Within ωB97X-D3(BJ), gaseous PdBr⁺ (triplet, cation of: palladium monobromide) is found to have a zero-point energy of 0.013 eV and a harmonic wavenumber of 211 cm-1. gaseous BiOCl⁺ (doublet, cation of: chlorooxobismuth) was studied in ωB97X-D3(BJ), where its zero-point energy equals 0.074 eV. gaseous NF (name: nitrogen monofluoride) was studied in ωB97X-D3(BJ), where its zero-point energy equals 0.075 eV and its harmonic wavenumber equals 1208 cm-1. Within ωB97X-D3(BJ), gaseous Nb(NtBu)H⁻ (quartet, anion of: (tert-butylimido)hydridoniobium) (remark: a ground state's spin is unsure) is found to have a zero-point energy of 3.519 eV. gaseous SeCl(OiPr)⁺ (doublet, cation of: chloro(isopropoxo)selenium) was studied in ωB97X-D3(BJ) (remark: the ion is at best metastable), where its zero-point energy equals 2.726 eV. Within ωB97X-D3(BJ), gaseous Mo(CO)4(N2)⁻ (doublet, anion of: tetracarbonyl(dinitrogen)molybdenum) is found to have a zero-point energy of 1.099 eV. gaseous TeHF⁻ (doublet, anion of: fluorohydridotellurium) was studied in ωB97X-D3(BJ), where its zero-point energy equals 0.180 eV. gaseous RuS⁺ (sextet, cation of: ruthenium monosulfide) was studied in ωB97X-D3(BJ) (remark: a ground state's spin is unsure), where its zero-point energy equals 0.030 eV and its harmonic wavenumber equals 476 cm-1. Within ωB97X-D3(BJ), gaseous YH(NHMe)2⁺ (doublet, cation of: hydridobis(methylamido)yttrium) is found to have a zero-point energy of 3.008 eV. Within ωB97X-D3(BJ), gaseous WOCl⁻ (triplet, anion of: chlorooxotungsten) (remark: a ground state's spin is unsure) is found to have a zero-point energy of 0.084 eV. Within ωB97X-D3(BJ), gaseous AlCl3(NCMe)⁺ (doublet, cation of: (acetonitrile)trichloroaluminium) is found to have a zero-point energy of 1.426 eV. Within ωB97X-D3(BJ), gaseous CF3CH2OH⁻ (doublet, in loosely held pieces, anion of: 2,2,2-trifluoroethanol) (remark: the ion is at best metastable) is found to have a zero-point energy of 1.369 eV. Within ωB97X-D3(BJ), gaseous GaH3(OH2)⁻ (doublet, in loosely held pieces, anion of: aquatrihydridogallium) is found to have a zero-point energy of 1.129 eV, a lowest harmonic wavenumber of 99 cm-1 and a highest harmonic wavenumber of 3794 cm-1. Within ωB97X-D3(BJ), gaseous NH2Cl (name: chloroamine) is found to have a zero-point energy of 0.728 eV. gaseous SiCl2I2 (name: dichlorodiiodosilane) was studied in ωB97X-D3(BJ), where its zero-point energy equals 0.161 eV, its lowest harmonic wavenumber equals 80 cm-1 and its highest harmonic wavenumber equals 615 cm-1. Within ωB97X-D3(BJ), gaseous Rh(Me-amd)(C2H4)⁺ (doublet, cation of: (N,N'-dimethylacetamidinato)(ethylene)rhodium) is found to have a zero-point energy of 5.075 eV. Within ωB97X-D3(BJ), gaseous Ru(OH)3 (name: trihydroxoruthenium) is found to have a zero-point energy of 1.158 eV, a lowest harmonic wavenumber of 190 cm-1 and a highest harmonic wavenumber of 3820 cm-1. gaseous IrFCl⁺ (quintet, cation of: chlorofluoroiridium) was studied in ωB97X-D3(BJ), where its zero-point energy equals 0.087 eV. Within ωB97X-D3(BJ), gaseous Te(NH2)2⁺ (doublet, cation of: diamidotellurium) is found to have a zero-point energy of 1.386 eV, a lowest harmonic wavenumber of 99 cm-1 and a highest harmonic wavenumber of 3675 cm-1. Within ωB97X-D3(BJ), gaseous GeClI3⁺ (doublet, cation of: chlorotriiodogermane) is found to have a zero-point energy of 0.106 eV, a lowest harmonic wavenumber of 55 cm-1 and a highest harmonic wavenumber of 491 cm-1. gaseous C2H5I⁻ (doublet, in loosely held pieces, anion of: iodoethane) was studied in ωB97X-D3(BJ), where its zero-point energy equals 1.632 eV, its lowest harmonic wavenumber equals 53 cm-1 and its highest harmonic wavenumber equals 3261 cm-1. gaseous Ta(NEt2)3 (name: tris(diethylamido)tantalum) was studied in ωB97X-D3(BJ), where its zero-point energy equals 11.394 eV. gaseous In(NHMe)⁺ (doublet, cation of: (methylamido)indium) was studied in ωB97X-D3(BJ), where its zero-point energy equals 1.387 eV, its lowest harmonic wavenumber equals 108 cm-1 and its highest harmonic wavenumber equals 3476 cm-1. gaseous SiMe2(OMe)2⁺ (doublet, cation of: dimethoxydimethylsilane) was studied in ωB97X-D3(BJ), where its zero-point energy equals 4.302 eV.